First-principles data

LaMgSb₃ in No. 57 by r2SCAN+rVV10 -> quadrupole coupling size (Mg) 1.76 MHz, highest NQR line (Mg) 0.479 MHz
tin(II) iodide (SnI₂) in No. 186 by r2SCAN+rVV10 -> mean electron mass 0.37 electron masses